crystal, functional, remark, result
reaction RuCp2* → Ru(Cp)* + (Cp)* on Ru(10-11), harmonic transition-state theory on RPBE//rev-vdW-DF2, "the saddle is mainly another motion than the bond's breaking; the reactant is unbound in this method, so this means little", log10 of the rate constant of the forward reaction in s⁻¹ at 200 °C 0.3; log10 of the rate constant of the forward reaction in s⁻¹ at 300 °C 2.5; log10 of the rate constant of the forward reaction in s⁻¹ at 400 °C 4.0
conversion of surface-bound Al(CH3)2 and MoOCl4 into surface-bound Al(CH3)2Cl and MoOCl3 on Mo(110), harmonic transition-state theory on optB88-vdW//rev-vdW-DF2, "the same calculation in rev-vdW-DF2 missed its lab check on barriers; the path may rise further; only an estimate, as no saddle converged; further bonds break past the saddle", "log10 of the forward rate coefficient in s⁻¹ per surface site at 200 °C, for unit coverages of the reactants 9.0; log10 of the forward rate coefficient in s⁻¹ per surface site at 300 °C, for unit coverages of the reactants 9.5; log10 of the forward rate coefficient in s⁻¹ per surface site at 400 °C, for unit coverages of the reactants 9.9; base-10 logarithm of the per-site reverse rate constant in s⁻¹ at 300 °C and unit coverages 4.8"